Simulation summary

Crystal & Space group & System & Functional & Remark & Result \\
\hline
Y$_{4}$N$_{2}$STe$_{2}$ & C2/m & - & r2SCAN+D3(BJ) & doubtful: it includes the strain energy of another functional's geometry & heat of formation -2.0 eV/atom \\
Ni$_{2}$PtCo$_{3}$ & I4$_{1}$/amd & (0 0 1) surface plane, 15.8 Å film & PBEsol+DMFT & - & largest long-lived d-shell local moment in the paramagnetic state 1.750 Bohr magnetons; largest instantaneous d-electron local moment 1.921 Bohr magnetons \\
CuRuNb & I4mm & Ta substituting for Nb, 1 in 9 & GGA-PBEsol & - & density of states within about 0.4 eV of the Fermi energy 0.698 states/eV per atom \\
ScSbS$_{3}$ & P2$_{1}$/m & 2D form, 1 layer & EV93 & - & valence band maximum below the vacuum level 5.3 eV \\
Cu$_{2}$K$_{2}$GeS$_{4}$ & P2/c & Al substituting for Ge, 1 in 4 & WC & doubtful: it includes the strain energy of another functional's geometry & ΔE$_{sub}$ -1.6 eV \\
GaZnAgTe$_{3}$ & Cm & (0 1 0) surface plane, 4.3 Å film & HSE12 & - & valence band maximum below the vacuum level 5.9 eV \\
ZnMn$_{2}$O$_{6}$ & P-31m & (10-11) surface plane, 11.9 Å film & vdW-DF-cx & - & magnetization M 0.4 μ_B/atom \\
PtRh & P4/nmm & - & r2SCAN+SOC & - & density of states within about 0.4 eV of the Fermi energy 1.398 states/eV per atom \\
MnZr$_{2}$Hf$_{3}$ & Cmmm & - & MACE-MPA-0 (machine-learned potential) & - & lowest zone-center optical phonon frequency (negative if imaginary) 49.04 cm-1 \\
Zr$_{3}$Se$_{4}$Te$_{2}$ & - & 2D form & DFT-LDA & doubtful: the k-mesh, or the interpolation on it, may be too coarse & WF 5.3 eV \\
Pt$_{3}$ZrMg$_{2}$ & P4/mmm & neutral Pt-site vacancy (next to 8 Mg and 4 Pt), 24-atom cell & GGA-PBEsol & - & density of states within about 0.4 eV of the Fermi energy 0.502 states/eV per atom \\
InPt$_{2}$U$_{2}$ & P4/mbm & (1 0 0) surface plane, 7.7 Å film & GGA-PBEsol & not the ground state & magnetization M 1.0 μ_B/atom \\